Relaxed structures from a DFT study of these cases:
- a Si dangling bond (backed by two C and one N) with Al in place of the Si near the interface of nitrided SiO2 on 4H-SiC(11-20)
- a Si dangling bond (backed by two C and one N) near the interface of nitrided SiO2 on 4H-SiC(11-20)

They can include metastable forms and reference structures, such as a clean host or a free molecule. Learned potentials proposed many of the starting structures, and made any amorphous part.

A periodic cell (AlC68H3N12O60Si106, charge -1, net moment 1 μB), relaxed in HSE06:
250
Lattice="10.6618 0 0 0 10.0772 0 0.2082 1.0451 27.3764" pbc="T T T"
Al 0.913 2.87 0.507
Si 2.657 0.175 0.612
C 2.824 2.067 0.55
Si 9.96 5.415 0.703
Si 6.196 7.813 0.734
C 6.303 9.686 0.726
Si 8.015 0.402 0.756
Si 6.283 2.849 0.804
N 0.864 4.747 0.844
Si 4.591 5.266 0.797
Si 0.932 7.852 0.8
N 7.859 2.143 0.942
N 6.218 4.601 0.924
N 4.63 7.023 0.925
N 9.995 7.172 0.919
N 1.02 9.61 0.879
C 8.932 4.671 2.142
C 3.628 9.643 2.148
Si 0.076 0.254 2.189
Si 5.375 0.265 2.217
C 10.669 2.104 2.192
Si 3.574 2.723 2.179
Si 8.932 2.77 2.196
C 3.572 4.631 2.226
Si 1.8 5.273 2.187
Si 7.169 5.279 2.217
C 1.881 7.16 2.243
C 7.205 7.168 2.171
Si 3.648 7.746 2.223
Si 8.978 7.807 2.198
C 8.961 9.698 2.178
C 5.355 2.146 2.265
Si 2.718 0.212 3.711
Si 8.071 0.255 3.742
C 2.692 2.109 3.726
Si 0.908 2.741 3.701
Si 9.826 5.279 3.726
Si 6.298 7.794 3.74
C 6.289 9.687 3.744
C 8.054 2.153 3.773
Si 6.272 2.764 3.772
C 0.934 4.639 3.754
C 6.28 4.658 3.775
Si 4.487 5.263 3.759
C 4.521 7.164 3.779
C 9.834 7.182 3.763
Si 0.962 7.793 3.761
C 0.941 9.679 3.758
Si 0.063 0.244 5.283
Si 5.393 0.237 5.274
C 0.054 2.135 5.292
C 5.375 2.13 5.298
Si 3.593 2.743 5.264
Si 8.943 2.759 5.291
C 3.601 4.634 5.295
C 8.939 4.65 5.282
Si 1.824 5.265 5.277
Si 7.166 5.28 5.291
C 1.844 7.163 5.298
C 7.179 7.175 5.285
Si 3.62 7.791 5.291
Si 8.953 7.8 5.287
C 3.615 9.68 5.272
C 8.948 9.688 5.287
C 2.715 2.129 6.823
C 8.046 2.135 6.835
Si 0.939 2.754 6.814
Si 6.269 2.758 6.819
C 0.942 4.643 6.827
C 6.274 4.647 6.831
Si 4.496 5.272 6.818
Si 9.832 5.278 6.812
C 4.507 7.168 6.832
C 9.84 7.172 6.826
Si 0.953 7.794 6.818
Si 6.282 7.797 6.81
C 0.949 9.682 6.833
C 6.279 9.685 6.818
Si 2.722 10.314 6.81
Si 8.056 10.319 6.815
C 7.175 7.172 8.347
Si 8.95 7.796 8.348
Si 5.389 10.318 8.343
C 5.38 2.135 8.356
C 10.714 2.131 8.363
Si 3.604 2.756 8.355
Si 8.938 2.756 8.362
C 3.607 4.645 8.36
C 8.94 4.645 8.358
Si 1.832 5.275 8.35
Si 7.167 5.279 8.353
C 1.844 7.17 8.354
Si 3.618 7.796 8.357
C 3.612 9.686 8.359
C 8.947 9.685 8.359
Si 10.723 10.315 8.365
C 2.713 2.133 9.909
C 8.043 2.134 9.908
Si 0.933 2.751 9.894
Si 6.267 2.761 9.881
C 0.941 4.641 9.892
C 6.275 4.65 9.894
Si 4.501 5.279 9.885
Si 9.827 5.273 9.889
C 4.515 7.176 9.9
C 9.845 7.168 9.884
Si 0.96 7.792 9.88
Si 6.291 7.799 9.873
C 0.951 9.682 9.921
C 6.282 9.687 9.877
Si 2.726 10.314 9.898
Si 8.059 10.317 9.889
C 5.383 2.146 11.415
C 10.705 2.127 11.434
Si 3.594 2.763 11.444
C 8.926 4.639 11.438
C 3.622 4.655 11.425
Si 1.836 5.266 11.414
Si 7.154 5.284 11.424
C 1.856 7.173 11.405
C 7.184 7.181 11.405
Si 3.636 7.797 11.436
Si 8.97 7.798 11.41
C 3.616 9.694 11.447
C 8.945 9.69 11.434
Si 5.403 10.322 11.401
Si 8.921 2.744 11.45
Si 10.722 10.307 11.466
Si 9.847 5.283 12.941
C 9.897 7.169 12.941
C 6.3 9.692 12.943
C 2.667 2.143 13.028
C 8.021 2.126 13.03
Si 0.891 2.718 12.994
Si 6.252 2.769 12.964
C 0.933 4.623 12.962
C 6.269 4.66 13.005
Si 4.483 5.288 12.98
C 4.561 7.171 13.005
Si 1.003 7.788 12.954
Si 6.327 7.796 12.956
Si 2.71 10.336 12.988
Si 8.078 10.298 12.996
C 0.956 9.677 13.071
N 5.223 2.142 14.24
N 2.021 7.105 14.218
N 10.576 2.004 14.309
N 3.492 4.625 14.294
N 7.333 7.138 14.254
N 9.017 9.577 14.334
Si 1.885 5.372 14.386
Si 7.247 5.383 14.446
Si 8.944 7.816 14.411
Si 5.35 10.458 14.354
Si 8.996 2.767 14.517
Si 3.644 2.875 14.451
C 9.003 4.67 14.532
Si 3.592 7.822 14.46
C 3.654 9.688 14.465
Si 10.602 10.331 14.552
H 3.149 10.045 15.371
O 6.339 10.123 15.577
O 0.922 5.163 15.706
O 9.648 7.114 15.724
H 8.422 2.276 15.788
O 6.468 4.948 15.795
Si 9.986 5.508 15.896
O 4.168 7.331 15.899
O 3.153 2.531 15.985
O 0.439 9.918 16.08
O 4.157 4.687 17.108
Si 5.736 5.059 17.21
Si 6.38 10.023 17.157
Si 3.338 3.328 17.399
O 9.558 5.082 17.397
Si 4.624 7.602 17.419
O 5.122 9.125 17.611
O 7.752 9.344 17.6
Si 0.531 9.984 17.714
O 6.401 1.42 17.764
O 5.826 6.572 17.752
O 0.417 1.452 18.134
O 1.91 3.581 18.078
O 6.405 4.008 18.229
O 1.94 9.422 18.273
O 4.224 2.517 18.494
O 3.419 7.339 18.458
O 10.062 9.175 18.558
Si 5.829 2.577 18.702
Si 0.953 2.677 19.02
Si 9.88 5.039 18.978
Si 8.515 9.3 19.015
O 0.443 6.045 19.328
Si 2.74 8.504 19.346
O 10.319 3.549 19.418
O 7.894 8.036 19.798
O 8.623 5.511 19.889
O 8.253 10.603 19.947
O 3.94 9.304 20.063
O 6.307 2.348 20.208
O 1.802 2.196 20.298
O 1.787 7.901 20.506
Si 0.659 6.784 20.757
Si 8.434 6.873 20.768
Si 7.198 1.228 20.966
O 9.9 7.41 21.227
O 6.132 10.174 21.446
Si 4.552 9.787 21.476
O 3.732 1.046 21.817
Si 2.345 1.854 21.77
O 1.023 5.716 21.915
O 7.462 6.632 22.02
O 8.047 1.991 22.112
O 1.177 0.985 22.484
O 4.307 8.6 22.536
O 2.671 3.172 22.645
O 9.692 4.116 22.674
O 7.01 4.24 22.933
Si 8.324 3.291 23.054
Si 0.19 5.157 23.197
Si 6.84 5.815 23.292
O 5.304 6.325 23.536
Si 4.925 7.893 23.851
O 10.183 6.361 24.005
O 6.369 8.549 24.08
Si 1.024 10.86 24.086
Si 2.351 3.401 24.223
O 1.244 4.558 24.245
O 10.134 10.76 24.444
O 1.893 9.594 24.535
O 8.557 2.792 24.575
O 7.691 6.004 24.658
O 1.673 2.066 24.817
O 8.871 8.274 25.023
O 7.559 10.533 25.005
O 3.652 3.733 25.093
Si 9.091 6.679 25.136
O 3.97 8.213 25.122
Si 8.886 1.347 25.213
Si 7.423 8.949 25.21
Si 2.829 9.171 25.787
Si 4.091 3.951 26.642
O 9.496 6.177 26.607
O 6.914 8.418 26.637
O 3.397 10.467 26.625
O 9.146 1.309 26.793
O 5.668 3.482 26.819
O 1.862 8.381 26.806
O 4.145 5.587 26.861
H 5.972 11.083 27.215

A periodic cell (AlC68H3N12O60Si106, charge +2), relaxed in HSE06:
250
Lattice="10.6618 0 0 0 10.0772 0 0.2082 1.0451 27.3764" pbc="T T T"
Al 2.029 3.767 0.127
C 2.892 2.041 0.442
Si 2.631 0.147 0.577
Si 8.024 0.403 0.733
Si 9.897 5.442 0.685
Si 6.192 7.818 0.706
C 6.303 9.696 0.701
Si 6.312 2.865 0.784
Si 4.566 5.284 0.793
Si 0.913 7.852 0.779
N 7.875 2.167 0.932
N 6.171 4.612 0.878
N 0.845 4.812 0.873
N 4.606 7.019 0.904
N 9.974 7.18 0.908
N 0.992 9.625 0.864
C 8.909 4.706 2.131
C 3.613 9.667 2.122
Si 0.065 0.182 2.207
Si 5.377 0.258 2.198
C 5.364 2.151 2.219
Si 3.6 2.707 2.176
Si 8.867 2.842 2.178
C 3.515 4.627 2.184
Si 7.129 5.312 2.199
C 1.86 7.2 2.248
C 7.181 7.184 2.158
Si 3.636 7.766 2.217
Si 8.956 7.81 2.199
C 8.944 9.704 2.175
Si 1.766 5.349 2.282
C 10.546 2.072 2.416
Si 2.717 0.209 3.716
C 2.693 2.116 3.696
C 6.26 4.666 3.743
Si 6.283 7.804 3.742
C 6.275 9.697 3.729
Si 8.06 0.242 3.752
C 8.066 2.151 3.774
Si 0.947 2.8 3.775
Si 6.256 2.78 3.757
C 0.906 4.673 3.777
Si 4.468 5.279 3.764
Si 9.789 5.307 3.753
C 4.501 7.175 3.76
C 9.816 7.199 3.758
Si 0.944 7.807 3.787
C 0.935 9.69 3.765
Si 0.05 0.235 5.306
Si 5.388 0.239 5.28
C 5.38 2.137 5.275
C 10.698 2.134 5.293
Si 3.6 2.756 5.274
Si 8.931 2.778 5.313
C 3.587 4.643 5.279
C 8.919 4.66 5.278
Si 1.817 5.294 5.318
Si 7.143 5.293 5.297
C 1.833 7.18 5.3
C 7.162 7.183 5.273
Si 3.611 7.802 5.301
Si 8.935 7.806 5.303
C 3.608 9.691 5.261
C 8.936 9.694 5.284
C 2.717 2.136 6.807
C 8.039 2.141 6.83
Si 0.954 2.773 6.843
Si 6.263 2.768 6.828
C 0.932 4.652 6.829
C 6.262 4.654 6.819
Si 4.488 5.283 6.831
Si 9.818 5.29 6.833
C 4.496 7.177 6.823
C 9.829 7.18 6.821
Si 0.942 7.802 6.84
Si 6.271 7.804 6.821
C 0.942 9.69 6.831
C 6.27 9.692 6.809
Si 2.717 10.317 6.822
Si 8.046 10.322 6.832
C 5.376 2.139 8.345
C 10.707 2.133 8.35
C 7.166 7.178 8.339
Si 3.604 2.764 8.368
Si 8.931 2.766 8.377
C 3.599 4.651 8.353
C 8.931 4.651 8.355
Si 1.826 5.285 8.373
Si 7.157 5.287 8.364
C 1.835 7.177 8.352
Si 3.61 7.802 8.37
Si 8.94 7.801 8.365
C 3.606 9.692 8.352
C 8.939 9.69 8.356
Si 5.382 10.323 8.355
Si 10.714 10.317 8.382
C 2.709 2.137 9.9
C 8.039 2.137 9.902
Si 0.935 2.76 9.909
Si 6.263 2.767 9.889
C 0.933 4.645 9.89
C 6.269 4.654 9.888
Si 4.496 5.285 9.897
Si 9.819 5.28 9.906
C 4.508 7.18 9.894
C 9.837 7.173 9.881
Si 0.952 7.797 9.895
Si 6.283 7.804 9.885
C 0.945 9.687 9.917
C 6.276 9.691 9.872
Si 2.721 10.318 9.909
Si 8.052 10.321 9.904
C 5.379 2.149 11.408
C 10.7 2.129 11.426
C 8.921 4.643 11.438
C 3.616 4.658 11.421
Si 1.832 5.271 11.429
Si 7.148 5.289 11.435
C 1.85 7.175 11.402
C 7.178 7.184 11.401
Si 3.631 7.8 11.447
Si 8.963 7.802 11.423
C 3.611 9.697 11.443
C 8.94 9.693 11.432
Si 5.398 10.325 11.412
Si 8.917 2.75 11.463
Si 3.591 2.767 11.455
Si 10.716 10.309 11.476
C 9.891 7.172 12.941
C 6.295 9.694 12.942
C 2.665 2.146 13.025
C 8.018 2.128 13.027
Si 0.89 2.723 13.004
Si 6.249 2.774 12.97
C 0.928 4.625 12.961
C 6.265 4.663 13.002
Si 4.48 5.292 12.989
Si 9.843 5.287 12.956
C 4.555 7.174 13.001
Si 0.997 7.79 12.962
Si 6.321 7.799 12.965
Si 2.707 10.339 12.996
Si 8.072 10.301 13.006
C 0.952 9.679 13.062
N 5.219 2.142 14.231
N 2.019 7.106 14.213
N 7.33 7.138 14.249
N 10.57 2.001 14.3
N 3.487 4.626 14.289
N 9.014 9.579 14.329
Si 1.882 5.375 14.396
Si 8.938 7.818 14.421
Si 5.348 10.46 14.365
Si 8.993 2.769 14.527
Si 3.645 2.877 14.463
C 9.001 4.672 14.539
Si 7.244 5.383 14.456
Si 3.589 7.825 14.47
C 3.651 9.69 14.466
Si 10.601 10.327 14.553
H 3.142 10.045 15.371
O 6.347 10.131 15.577
O 0.919 5.162 15.706
O 9.645 7.115 15.725
H 8.415 2.268 15.79
O 6.46 4.94 15.791
Si 9.986 5.511 15.912
O 4.17 7.324 15.895
O 3.161 2.526 15.989
O 0.457 9.886 16.056
O 4.162 4.682 17.11
Si 5.741 5.056 17.216
Si 6.384 10.019 17.161
Si 3.35 3.323 17.409
O 9.572 5.09 17.415
Si 4.631 7.598 17.417
O 5.12 9.125 17.602
O 7.751 9.325 17.599
O 5.836 6.572 17.748
Si 0.539 9.965 17.693
O 6.415 1.412 17.776
O 0.397 1.443 18.068
O 1.913 3.568 18.074
O 6.419 4.007 18.23
O 1.948 9.427 18.274
O 4.237 2.517 18.507
O 3.426 7.335 18.457
O 10.076 9.156 18.542
Si 5.845 2.578 18.706
Si 0.94 2.645 18.973
Si 9.896 5.014 18.994
Si 8.532 9.287 19.001
Si 2.748 8.501 19.339
O 10.319 3.514 19.418
O 0.472 5.996 19.373
O 7.939 8.023 19.807
O 8.644 5.483 19.919
O 8.27 10.587 19.943
O 3.95 9.305 20.064
O 1.787 2.103 20.239
O 6.331 2.35 20.216
O 1.806 7.896 20.513
Si 0.699 6.764 20.778
Si 8.47 6.86 20.768
Si 7.223 1.222 20.953
O 9.934 7.357 21.277
Si 4.572 9.784 21.464
O 6.146 10.184 21.466
Si 2.33 1.799 21.701
O 3.724 1.021 21.849
O 1.106 5.725 21.971
O 7.485 6.645 22.029
O 8.095 1.975 22.109
O 1.163 0.961 22.467
O 4.323 8.593 22.539
O 2.617 3.159 22.557
O 9.782 4.09 22.738
O 7.069 4.23 22.926
Si 8.38 3.274 23.034
Si 0.272 5.148 23.226
Si 6.872 5.801 23.266
O 5.334 6.301 23.562
Si 4.946 7.875 23.826
Si 2.391 3.345 24.128
O 10.267 6.332 24.074
O 6.38 8.543 24.091
Si 1.032 10.836 24.055
O 1.353 4.565 24.323
O 1.897 9.57 24.527
O 10.16 10.731 24.48
O 8.578 2.777 24.576
O 7.713 5.988 24.655
O 1.701 2.049 24.794
O 3.756 3.615 24.985
Si 9.107 6.655 25.116
O 3.984 8.167 25.13
O 8.896 8.252 25.057
O 7.578 10.513 25.07
Si 8.905 1.338 25.204
Si 7.441 8.925 25.207
Si 2.839 9.141 25.752
Si 4.255 3.752 26.494
O 9.507 6.125 26.605
O 6.917 8.385 26.639
O 3.386 10.448 26.616
O 5.819 3.498 26.725
O 9.182 1.362 26.799
O 1.878 8.364 26.814
O 3.928 5.442 26.894
H 5.986 11.08 27.177

A periodic cell (AlC68H3N12O60Si106, charge -2), relaxed in HSE06:
250
Lattice="10.6618 0 0 0 10.0772 0 0.2082 1.0451 27.3764" pbc="T T T"
Al 0.887 2.871 0.475
Si 2.655 0.174 0.62
C 2.828 2.059 0.551
Si 9.966 5.41 0.706
Si 6.197 7.81 0.742
C 6.301 9.681 0.732
Si 8.013 0.396 0.765
Si 6.281 2.844 0.808
N 0.872 4.76 0.841
Si 4.593 5.262 0.805
Si 0.933 7.846 0.814
N 7.856 2.136 0.94
N 6.222 4.597 0.924
N 4.632 7.021 0.928
N 9.995 7.17 0.925
N 1.02 9.603 0.885
C 8.935 4.666 2.141
C 3.629 9.64 2.149
Si 0.076 0.252 2.2
Si 5.372 0.265 2.225
C 10.667 2.093 2.197
Si 3.566 2.719 2.18
Si 8.936 2.764 2.19
C 3.576 4.627 2.229
Si 1.802 5.266 2.191
Si 7.172 5.274 2.221
C 7.207 7.164 2.175
Si 3.649 7.744 2.233
Si 8.98 7.805 2.207
C 8.962 9.693 2.18
C 5.354 2.145 2.267
C 1.886 7.156 2.252
Si 2.721 0.203 3.716
Si 8.076 0.252 3.746
C 2.691 2.103 3.724
Si 0.909 2.735 3.693
Si 9.831 5.276 3.73
Si 6.302 7.793 3.746
C 6.291 9.685 3.748
C 8.056 2.151 3.77
Si 6.275 2.761 3.773
C 0.938 4.633 3.755
C 6.283 4.654 3.776
Si 4.491 5.259 3.763
C 4.526 7.161 3.786
C 9.839 7.18 3.769
Si 0.97 7.791 3.769
C 0.944 9.675 3.763
Si 0.063 0.247 5.284
Si 5.391 0.236 5.278
C 0.055 2.138 5.291
C 5.374 2.128 5.296
Si 3.591 2.739 5.262
Si 8.946 2.757 5.291
C 3.604 4.631 5.297
C 8.942 4.648 5.282
Si 1.825 5.261 5.279
Si 7.169 5.276 5.293
C 1.848 7.159 5.305
C 7.183 7.171 5.289
Si 3.621 7.79 5.297
Si 8.956 7.799 5.292
C 3.618 9.677 5.275
C 8.95 9.686 5.288
C 2.713 2.127 6.82
C 8.045 2.132 6.832
Si 0.937 2.754 6.815
Si 6.27 2.755 6.816
C 0.944 4.642 6.828
C 6.276 4.644 6.831
Si 4.5 5.271 6.821
Si 9.836 5.275 6.812
C 4.513 7.166 6.838
C 9.845 7.17 6.832
Si 0.959 7.794 6.824
Si 6.288 7.795 6.815
C 0.95 9.682 6.835
C 6.282 9.683 6.821
Si 2.725 10.31 6.81
Si 8.06 10.314 6.817
Si 1.835 5.274 8.349
Si 5.387 10.318 8.34
C 5.378 2.133 8.352
C 10.712 2.127 8.363
Si 3.602 2.754 8.352
Si 8.938 2.753 8.356
C 3.61 4.643 8.361
C 8.942 4.643 8.358
Si 7.168 5.279 8.353
C 1.848 7.168 8.359
C 7.179 7.17 8.351
Si 3.619 7.797 8.359
Si 8.952 7.797 8.35
C 3.614 9.684 8.358
C 8.949 9.684 8.359
Si 10.721 10.315 8.366
C 2.71 2.129 9.905
C 8.04 2.132 9.903
Si 0.933 2.748 9.887
Si 6.265 2.759 9.875
C 0.941 4.638 9.891
C 6.275 4.647 9.893
Si 4.503 5.277 9.883
Si 9.828 5.273 9.887
C 4.52 7.174 9.903
C 9.85 7.167 9.887
Si 0.965 7.793 9.883
Si 6.295 7.799 9.875
C 0.952 9.681 9.924
C 6.283 9.686 9.877
Si 2.727 10.308 9.897
Si 8.06 10.314 9.887
C 5.38 2.144 11.411
C 10.703 2.127 11.43
Si 8.92 2.744 11.444
Si 3.593 2.762 11.434
C 8.926 4.638 11.436
C 3.62 4.654 11.424
Si 1.835 5.266 11.41
Si 7.155 5.284 11.418
C 1.859 7.17 11.407
C 7.187 7.178 11.407
Si 3.638 7.798 11.432
Si 8.971 7.799 11.406
C 3.617 9.693 11.446
C 8.945 9.689 11.432
Si 5.401 10.32 11.396
Si 10.72 10.306 11.459
Si 9.847 5.281 12.934
C 9.899 7.167 12.941
C 6.301 9.69 12.942
C 2.663 2.142 13.023
C 8.018 2.124 13.024
Si 0.887 2.718 12.987
Si 6.25 2.768 12.955
C 0.931 4.622 12.96
C 6.266 4.659 13.002
Si 4.482 5.287 12.974
C 4.564 7.168 13.006
Si 1.004 7.787 12.95
Si 6.329 7.795 12.953
Si 2.709 10.334 12.98
Si 8.077 10.294 12.988
C 0.955 9.675 13.071
N 5.222 2.142 14.238
N 2.021 7.105 14.222
N 10.575 2.002 14.308
N 3.491 4.624 14.294
N 7.333 7.136 14.256
N 9.015 9.576 14.334
Si 5.347 10.457 14.343
Si 3.642 2.874 14.44
Si 1.883 5.371 14.379
Si 7.246 5.382 14.437
Si 8.945 7.814 14.404
Si 8.995 2.765 14.505
C 9 4.669 14.528
Si 3.593 7.822 14.452
C 3.653 9.687 14.461
Si 10.6 10.329 14.543
H 3.143 10.043 15.364
O 6.332 10.127 15.576
O 0.92 5.163 15.704
O 9.646 7.114 15.724
H 8.422 2.277 15.78
O 6.467 4.947 15.792
Si 9.983 5.507 15.885
O 4.168 7.336 15.899
O 3.151 2.531 15.98
O 0.435 9.921 16.081
O 4.154 4.69 17.111
Si 5.735 5.061 17.202
Si 6.38 10.025 17.151
Si 3.336 3.329 17.39
O 9.556 5.081 17.392
Si 4.625 7.604 17.415
O 5.128 9.125 17.619
O 7.753 9.349 17.596
Si 0.528 9.988 17.709
O 6.403 1.419 17.767
O 5.825 6.572 17.753
O 0.418 1.454 18.14
O 1.912 3.583 18.078
O 6.401 4.01 18.226
O 1.937 9.424 18.271
O 4.221 2.516 18.487
O 3.421 7.343 18.459
O 10.061 9.181 18.561
Si 5.825 2.579 18.697
Si 0.955 2.681 19.021
Si 9.88 5.043 18.969
Si 8.513 9.305 19.01
O 0.44 6.052 19.32
Si 2.739 8.508 19.343
O 10.32 3.556 19.417
O 7.89 8.041 19.793
O 8.623 5.517 19.883
O 8.25 10.607 19.945
O 3.935 9.311 20.063
O 6.301 2.351 20.204
O 1.801 2.204 20.303
O 1.787 7.902 20.503
Si 0.655 6.789 20.751
Si 8.432 6.878 20.762
Si 7.194 1.233 20.962
O 9.897 7.419 21.217
O 6.13 10.177 21.442
Si 4.549 9.793 21.476
O 3.734 1.054 21.815
Si 2.345 1.86 21.776
O 1.013 5.718 21.906
O 7.46 6.637 22.013
O 8.041 1.998 22.107
O 1.18 0.98 22.482
O 4.303 8.604 22.533
O 2.67 3.177 22.65
O 9.685 4.119 22.67
O 7.005 4.248 22.926
Si 8.318 3.296 23.055
Si 0.184 5.16 23.195
Si 6.838 5.822 23.29
O 5.301 6.333 23.527
Si 4.918 7.898 23.853
O 10.175 6.367 23.995
O 6.36 8.556 24.082
Si 1.021 10.86 24.087
Si 2.35 3.406 24.234
O 1.243 4.565 24.234
O 10.127 10.775 24.434
O 1.88 9.589 24.539
O 8.546 2.797 24.573
O 7.689 6.011 24.651
O 1.679 2.062 24.811
O 8.864 8.283 25.004
O 7.554 10.541 24.989
O 3.657 3.738 25.091
Si 9.09 6.689 25.136
O 3.958 8.213 25.117
Si 8.881 1.353 25.216
Si 7.418 8.959 25.211
Si 2.819 9.171 25.796
O 9.492 6.2 26.603
O 6.915 8.425 26.636
O 3.392 10.468 26.622
Si 4.088 3.947 26.65
O 9.136 1.293 26.792
O 5.669 3.481 26.817
O 1.858 8.377 26.811
O 4.149 5.585 26.863
H 5.969 11.081 27.223
